{"formula": "α-cristobalite SiO2(101) with 4.9 single silanols per nm²", "case": "band of the O-H stretch of weakly hydrogen-bonded OH bonded to Si (the 2nd highest in wavenumber of 3 such; one mode per cell) at the reacting site after the step Hf-O-H* + TiCl4 → Hf-O-TiCl3* + HCl (earlier: HfCl4 binds at O-H and loses Cl as HCl, then H2O replaces the grafted group's Cl with OH, releasing HCl (three times)), 1.6 nm² cell", "xc": "rev-vdW-DF2", "remark": "not checked against measurements; the product may have lower forms", "infrared intensity (per cell, field normal to the surface) [km/mol]": 120}
{"formula": "clean AlN(11-20) slab", "case": "reaction N2H4(g) → N2H3* + H* (dissociative adsorption; N2H3 goes to the Al atom and H to the N atom) at two bonded surface atoms (bare Al and bare N), A_cell = 1.07 nm²", "xc": "transition-state theory on rev-vdW-DF2//r2SCAN+rVV10", "remark": "r2SCAN+rVV10 missed its lab check on barriers", "log10 of the rate of crossing the barrier in s⁻¹ (from the gas at 1 Torr, per free site, 1100 °C)": 4.1, "log10 of the rate of crossing the barrier in s⁻¹ (from the gas at 1 Torr, per free site, 1350 °C)": 3.8, "log10 of the rate of crossing the barrier in s⁻¹ (from the gas at 1 Torr, per free site, 1600 °C)": 3.6, "log10 of the rate constant of crossing the barrier in s⁻¹ (from the adsorbed state, 1100 °C)": 8.0, "log10 of the rate constant of crossing the barrier in s⁻¹ (from the adsorbed state, 1350 °C)": 8.9, "log10 of the rate constant of crossing the barrier in s⁻¹ (from the adsorbed state, 1600 °C)": 9.6}